First-principles data

crystal; symmetry; system; method; result
Y2SnSe; Cmcm; -; r2SCAN meta-GGA; bulk modulus 73 GPa
HfAsSe; Immm; (010) facet; r2SCAN meta-GGA; surface energy 0.66 J/m2
Ta₂KTe₄; C2/m; -; r²SCAN+rVV10; volume 29.5 Å³/atom
CaNi2Sn; Pmma; -; r2SCAN meta-GGA; energy of formation -0.33 eV/atom
WMg₃N₄; Pmn2₁; -; r2SCAN meta-GGA; "lattice thermal conductivity along a at 300 K by the Boltzmann equation in r2SCAN 38.32 W/(m K); lattice thermal conductivity along b at 300 K by the Boltzmann equation in r2SCAN 31.25 W/(m K); lattice thermal conductivity along c at 300 K by the Boltzmann equation in r2SCAN 40.50 W/(m K); free path beyond which half of the heat is carried at 300 K by the Boltzmann equation in r2SCAN 202.6 nm; mean lattice thermal conductivity with one isotope of each element at 300 K by the Boltzmann equation in r2SCAN 38.14 W/(m K); share of the heat-carrying phonons' scattering that is by four-phonon collisions at 300 K by the Boltzmann equation in r2SCAN 2.2 %"
FeCuNa₂O₄; P2/m; -; r²SCAN+U; volume 10.7 Å³/atom
Lu3NiGa5; P-62m; -; r2SCAN meta-GGA; "ratio of the second-greatest to the greatest of the three principal plasma energies 0.98; share of sunlight that a flat surface absorbs 45 %; transmittance of daylight through a film 10 nm thick 20 %; plasmonic quality −ε1/ε2 at 633 nm 0.00; reflectance at 633 nm 56 %; contrast of the reflectance between polarisations at 633 nm 0 points"
OsGa; Pm-3m; (111) surface; r2SCAN meta-GGA; surface energy 1.73 J/m2